| compound | space group | theory | remark | highest phonon wavenumber at q = 0 (without LO–TO splitting) [cm-1] |
|---|---|---|---|---|
| Hf3Si5C8 | P3m1 | GGA-PBEsol | without LO-TO splitting | 883 |